Formula	Symmetry	Case	Method	Remark	Result
Hf4Mn	I4/m, No. 87	neutral hafnium-on-manganese antisite, 25-atom supercell, Hf-rich conditions	WC	doubtful: it includes the strain energy of another functional's geometry	defect formation energy 1.11 eV
SnGeSSe3	P21/m	sheet, 2 layers	DFT (LDA)	-	cleavage energy 0.21 J/m²
Cr3Ir	Pm-3n, No. 223	substitutional tantalum on the chromium site, 1 out of 24	DFT-PBEsol	-	density of states within about 0.4 eV of the Fermi level 1.347 states/eV per atom
Cs2SnCl2I2	I4/mmm, No. 139	neutral chlorine vacancy, supercell size: 35 atoms	DFT-r2SCAN	-	mean outward shift of the defect site's first shell of neighbours -0.781 Å; largest shift of a host atom 0.781 Å
RuFeRhGa	F-43m, No. 216	-	DFT-r2SCAN	-	density of states within about 0.2 eV of the Fermi level 0.435 states/eV per atom; mean Fermi velocity 4.416 10⁵ m/s; spin polarisation near the Fermi level 59.78 %; shear modulus (Hill average) 111.8 GPa; Young's modulus (Hill average) 288.4 GPa; elastic constant C11 341.7 GPa
MgAs3P	Pc, No. 7	-	DFT-r2SCAN	-	energy of formation -0.31 eV per atom
CoCuAgAl2	Cmcm, No. 63	-	OFR2	-	calculated band gap 0.00 eV
Hg3Zn2Te5(100) surface	I-4m2, No. 119	t_film = 6.7 Å	DFT-HSE06	-	surface energy 0.20 J/m²
Ba5Sr4Ca4	P-1, No. 2	neutral calcium vacancy (site 1 of 2), 26-atom supercell, referenced to the pure elements	PET-OMat-S (machine-learned potential)	-	defect formation energy 0.71 eV
Ti3AlC2	P63/mmc	Au substituting for Al, 1 in 8	DFT-r2SCAN	-	density of states within about 0.4 eV of the Fermi level 0.334 states/eV per atom
Sr6PdZn	P-31c, No. 163	-	DFT-PBEsol	-	density of states within about 0.4 eV of the Fermi level 0.921 states/eV per atom
La3Cu2Zn(110) surface	P4/mmm, No. 123	t_film = 10.3 Å	vdW-DF3-opt2	-	work function 3.09 eV
In2SSe2	C2/m, No. 12	atomically thin sheet, 1-layer	r2SCAN+rVV10	-	hole mass (harmonic mean over directions) 0.363 m_e
In3Ga4P5As2	Cm	neutral Ga-on-As antisite (next to 4 Ga), 42-atom cell	DFT-HSE06	doubtful: the moment doesn't fit the electron count, so bands are partly filled on this k-mesh	calculated gap between filled and empty levels 0.000 eV; net spin moment of the cell 1 μB; largest spin moment on one atom 0.094 μB
KInO2	R-3m, No. 166	substitutional zinc on the indium site, 1 out of 7	DFT-r2SCAN	-	lattice constant a 3.288 Å; lattice constant c 18.27 Å; mean distance from the doped site to its 6 nearest neighbours 2.160 Å; change in volume per atom -1.543 %
MgTl2SiTe3Se	Cm, No. 8	-	DFT-HSE06	-	energy of formation -0.54 eV per atom
ZrSnS2Te2	Pm, No. 6	-	rVV10	-	density of states within about 0.2 eV of the Fermi level 0.310 states/eV per atom; shear modulus (Hill average) 11.08 GPa; Young's modulus (Hill average) 29.26 GPa; Poisson's ratio (Hill average) 0.321
wurtzite-stannite Ag2HgSnSe4	-	substitutional antimony on the silver site, 1 out of 8	DFT-r2SCAN	doubtful	substitution energy 1.21 eV
InSb3STe5	Cm, No. 8	-	vdW-DF3-opt2	doubtful: the gap is so narrow that the bands may be inverted	hole mass (harmonic mean over directions) 0.256 m_e
KLaSiS4	P2_1, No. 4	substitutional strontium on the potassium site, 1 out of 4	DFT-PBEsol	doubtful	net spin moment of the cell 0.216 μB; largest spin moment on one atom 0.020 μB
LaPt	Fm-3m	-	CHGNet 0.3.0 (machine-learned potential)	-	volume 27.6 Å³ per atom
TaNbW2Co12	P3m1, No. 156	neutral tungsten vacancy (site 1 of 2), 48-atom supercell, referenced to the pure elements	SOGGA	doubtful: it includes the strain energy of another functional's geometry	defect formation energy 4.78 eV
ScHfMn4	F-43m, No. 216	substitutional vanadium on the manganese site, 1 out of 16	PBEsol+DMFT	-	largest lasting moment of a d shell in the paramagnet 0.692 μB; largest instantaneous moment of a d shell 2.153 μB
PdAuIn2(110) surface	P4/mmm, No. 123	t_film = 4.7 Å	DFT-r2SCAN	-	mean distance to the nearest neighbour 2.800 Å; distance between the film's outermost nuclei 2.677 Å; shortest distance between two atoms 2.769 Å
Tl5Br4I(100) surface	C2/m, No. 12	t_film = 13.5 Å	DFT-HSE06	-	surface energy 0.14 J/m²
Ta4Mo2RuCo	R-3m	-	PBEsol+DMFT	-	largest lasting moment of a d shell in the paramagnet 0.828 μB; largest instantaneous moment of a d shell 1.663 μB
Pd3NiCu2(110) surface	P4/mmm, No. 123	t_film = 6.2 Å	DFT-r2SCAN	-	work function 4.94 eV
Cu3VS3Se	R3m, No. 160	substitutional antimony on the sulfur site, 1 out of 12	DFT-r2SCAN	-	substitution energy 2.43 eV
KSrBi(10-10) surface	P6_3/mmc, No. 194	t_film = 10.2 Å	DFT-r2SCAN	-	work function 3.57 eV
CrPd2O6	-	neutral chromium-on-palladium antisite in a sheet, supercell size: 27 atoms	TASK	doubtful	work function 7.48 eV
Hf3Sn2S5Se5	P3m1, No. 156	substitutional indium on the tin site (site 2 of 2), 1 out of 6	r2SCAN0	doubtful: the run may have ended in a false, metastable or unconverged electronic or spin state	calculated widest gap near the Fermi level 1.205 eV; net spin moment of the cell 0.000 μB; largest spin moment on one atom 0.000 μB
Sc6P2As3Sb	C2/m, No. 12	-	DFT-HSE06	-	energy of formation -1.53 eV per atom